{"formula": "Pt (111) [Fm-3m] deposited on AlTaO4 (010) [Pbcn]", "xc": "r2SCAN+rVV10", "minimum interfacial distance [Å]": 2.22, "dipole-induced potential shift at the interface [eV]": 1.11}